Computed values

Calculations on orthorhombic potassium cuprate(III) in No. 63 with r2SCAN yield a magnitude of e²qQ/h at the Cu site of 57.9 MHz, a highest Cu NQR frequency of 29.1 MHz, an electric field gradient V_zz at O of -11.1 ×10²¹ V/m², an asymmetry parameter η of the O EFG tensor of 0.11, a magnitude of e²qQ/h at the O site of 6.90 MHz and a highest O NQR frequency of 2.06 MHz. Calculations on rhombohedral RbErO2 in No. 166 with r2SCAN shifted to the HSE06 gap (remark: 4f levels left out) yield an energy at which direct absorption first reaches 1 per micrometre of 5.36 eV, a theoretical E_onset − E_g of 0.23 eV, an energy at which direct absorption first reaches 10 per micrometre of 5.66 eV, a direct contribution to the absorption coefficient at 589 nm of 0.00 per μm and an ideal PCE at 0.5 μm absorber thickness (direct transitions only) of 0.0 %. With r2SCAN, we obtain for orthorhombic Cu6AuGe2 in No. 71 a worst-axis resistivity scaling figure of merit ρ_0 × λ of 16.5 ×10⁻¹⁶ Ω m². Calculations on K3Ge(OH)S3·H2O in P-1 with r2SCAN yield a m_h* at 10° from [011] of 4.2 mₑ and a m_h* at 26° from [01−1] of 7.4 mₑ.